Computed values

InGaZnO4 (amorphous), 24 Zn atoms, sample 2, generated by quenching, no defect introduced; HSE06 on r2SCAN geometries (remark: such values missed their lab check; a learned potential made the glass); site-averaged absolute value of C_Q for ⁶⁷Zn (all Zn sites): 24.2 MHz; site-averaged magnitude of the ⁶⁷Zn NMR quadrupolar coupling C_Q (21 sites with 4 O in the first coordination shell): 25.7 MHz
amorphous oxide with a metal composition of In:Ga:Zn = 5:1:6, 36 Zn atoms, sample 4, generated by quenching, no defect introduced; DFT-r2SCAN (remark: such values missed their lab check; a learned potential made the glass); site-averaged absolute value of C_Q for ⁶⁷Zn (all Zn sites): 20.1 MHz; site-averaged magnitude of the ⁶⁷Zn NMR quadrupolar coupling C_Q (28 sites with 4 O in the first coordination shell): 20.5 MHz; site-averaged magnitude of the ⁶⁷Zn NMR quadrupolar coupling C_Q (8 sites with 5 O in the first coordination shell): 18.6 MHz
amorphous oxide with a metal composition of In:Ga:Zn = 2:1:1, 18 Zn atoms, sample 1, generated by quenching, no defect introduced; DFT-r2SCAN (remark: such values missed their lab check; a learned potential made the glass); site-averaged absolute value of C_Q for ⁶⁷Zn (all Zn sites): 20.6 MHz; site-averaged magnitude of the ⁶⁷Zn NMR quadrupolar coupling C_Q (13 sites with 4 O in the first coordination shell): 20.3 MHz; site-averaged magnitude of the ⁶⁷Zn NMR quadrupolar coupling C_Q (4 sites with 5 O in the first coordination shell): 12.4 MHz
amorphous In-Zn oxide (In:Zn = 1:5), 60 Zn atoms, defect-free, quenched sample 2; LAK on r2SCAN geometries (remark: such values missed their lab check; a learned potential made the glass); site-averaged absolute value of C_Q for ⁶⁷Zn (all Zn sites): 19.6 MHz; site-averaged magnitude of the ⁶⁷Zn NMR quadrupolar coupling C_Q (47 sites with 4 O in the first coordination shell): 20.0 MHz; site-averaged magnitude of the ⁶⁷Zn NMR quadrupolar coupling C_Q (12 sites with 5 O in the first coordination shell): 16.0 MHz
amorphous oxide with a metal composition of In:Ga:Zn = 3:2:1, 12 Zn atoms, sample 2, generated by quenching, no defect introduced; r2SCAN with semicore states (remark: such values missed their lab check; a learned potential made the glass); site-averaged absolute value of C_Q for ⁶⁷Zn (all Zn sites): 22.5 MHz; site-averaged magnitude of the ⁶⁷Zn NMR quadrupolar coupling C_Q (8 sites with 4 O in the first coordination shell): 23.0 MHz; site-averaged magnitude of the ⁶⁷Zn NMR quadrupolar coupling C_Q (4 sites with 5 O in the first coordination shell): 21.4 MHz
amorphous oxide with a metal composition of In:Ga:Zn = 2:2:1, in the absence of defects; HSE06 on r2SCAN geometries (remark: such values missed their lab check; a learned potential made the glass); mean size of the quadrupole coupling C_Q of ⁶⁷Zn (highest of 8 quenched samples): 25.1 MHz; scatter (1σ) of the mean size of the quadrupole coupling C_Q of ⁶⁷Zn (over 8 quenched samples): 2.3 MHz; mean size of the quadrupole coupling C_Q of ⁷¹Ga (mean over 8 quenched samples): 16.7 MHz; mean size of the quadrupole coupling C_Q of ⁷¹Ga (lowest of 8 quenched samples): 15.5 MHz; mean size of the quadrupole coupling C_Q of ⁷¹Ga (highest of 8 quenched samples): 17.7 MHz; scatter (1σ) of the mean size of the quadrupole coupling C_Q of ⁷¹Ga (over 8 quenched samples): 0.7 MHz
amorphous In-Zn oxide (In:Zn = 1:2), 48 Zn atoms, defect-free, quenched sample 2; r2SCAN with semicore states (remark: such values missed their lab check; a learned potential made the glass); site-averaged absolute value of C_Q for ⁶⁷Zn (all Zn sites): 22.9 MHz; site-averaged magnitude of the ⁶⁷Zn NMR quadrupolar coupling C_Q (39 sites with 4 O in the first coordination shell): 23.0 MHz; site-averaged magnitude of the ⁶⁷Zn NMR quadrupolar coupling C_Q (7 sites with 5 O in the first coordination shell): 13.8 MHz
amorphous In-Ga-Zn oxide (In:Ga:Zn = 1:2:1), 18 Zn atoms, defect-free, quenched sample 2; HSE06 on r2SCAN geometries (remark: such values missed their lab check; a learned potential made the glass); site-averaged absolute value of C_Q for ⁶⁷Zn (all Zn sites): 22.1 MHz; site-averaged magnitude of the ⁶⁷Zn NMR quadrupolar coupling C_Q (11 sites with 4 O in the first coordination shell): 20.4 MHz; site-averaged magnitude of the ⁶⁷Zn NMR quadrupolar coupling C_Q (7 sites with 5 O in the first coordination shell): 24.9 MHz
amorphous In-Ga-Zn oxide (In:Ga:Zn = 1:3:6), defect-free; HSE06 on r2SCAN geometries (remark: such values missed their lab check; a learned potential made the glass); mean size of the quadrupole coupling C_Q of ⁶⁷Zn (highest of 4 quenched samples): 25.1 MHz; scatter (1σ) of the mean size of the quadrupole coupling C_Q of ⁶⁷Zn (over 4 quenched samples): 1.2 MHz; mean size of the quadrupole coupling C_Q of ⁷¹Ga (mean over 4 quenched samples): 17.3 MHz; mean size of the quadrupole coupling C_Q of ⁷¹Ga (lowest of 4 quenched samples): 15.0 MHz; mean size of the quadrupole coupling C_Q of ⁷¹Ga (highest of 4 quenched samples): 19.8 MHz; scatter (1σ) of the mean size of the quadrupole coupling C_Q of ⁷¹Ga (over 4 quenched samples): 2.3 MHz
amorphous In-Ga-Zn oxide (In:Ga:Zn = 3:1:2), 24 Zn atoms, defect-free, quenched sample 5; HSE06 on r2SCAN geometries (remark: such values missed their lab check; a learned potential made the glass); site-averaged absolute value of C_Q for ⁶⁷Zn (all Zn sites): 20.0 MHz; site-averaged magnitude of the ⁶⁷Zn NMR quadrupolar coupling C_Q (20 sites with 4 O in the first coordination shell): 21.5 MHz; site-averaged magnitude of the ⁶⁷Zn NMR quadrupolar coupling C_Q (3 sites with 5 O in the first coordination shell): 11.7 MHz
amorphous gallium zinc oxide with an atomic Ga:Zn ratio of 1:1, 36 Zn atoms, sample 1, generated by quenching, no defect introduced; DFT-r2SCAN (remark: such values missed their lab check; a learned potential made the glass); site-averaged absolute value of C_Q for ⁶⁷Zn (all Zn sites): 20.0 MHz; site-averaged magnitude of the ⁶⁷Zn NMR quadrupolar coupling C_Q (29 sites with 4 O in the first coordination shell): 21.2 MHz; site-averaged magnitude of the ⁶⁷Zn NMR quadrupolar coupling C_Q (7 sites with 5 O in the first coordination shell): 15.2 MHz
amorphous In-Ga-Zn oxide (In:Ga:Zn = 1:3:2), 24 Zn atoms, defect-free, quenched sample 4; DFT-r2SCAN (remark: such values missed their lab check; a learned potential made the glass); site-averaged absolute value of C_Q for ⁶⁷Zn (all Zn sites): 20.0 MHz; site-averaged magnitude of the ⁶⁷Zn NMR quadrupolar coupling C_Q (20 sites with 4 O in the first coordination shell): 20.3 MHz; site-averaged magnitude of the ⁶⁷Zn NMR quadrupolar coupling C_Q (4 sites with 5 O in the first coordination shell): 18.4 MHz
amorphous In-Ga-Zn oxide (In:Ga:Zn = 10:1:1), 6 Zn atoms, defect-free, quenched sample 3; DFT-r2SCAN (remark: such values missed their lab check; a learned potential made the glass); site-averaged absolute value of C_Q for ⁶⁷Zn (all Zn sites): 15.8 MHz; site-averaged magnitude of the ⁶⁷Zn NMR quadrupolar coupling C_Q (3 sites with 4 O in the first coordination shell): 18.8 MHz; site-averaged magnitude of the ⁶⁷Zn NMR quadrupolar coupling C_Q (3 sites with 5 O in the first coordination shell): 12.9 MHz